1. Pd_1 on Cu(110): transition-state theory on RPBE with r²SCAN+rVV10's prefactor (remark: the same calculation in r2SCAN+rVV10 missed its lab check on barriers) Γ_hop per path in the easiest direction at 25 °C 4.6e+06 s⁻¹, Γ_hop per path in the easiest direction at 100 °C 6.3e+07 s⁻¹, Γ_hop per path in the easiest direction at 250 °C 1.2e+09 s⁻¹, Γ_hop per path in the easiest direction at 400 °C 6.5e+09 s⁻¹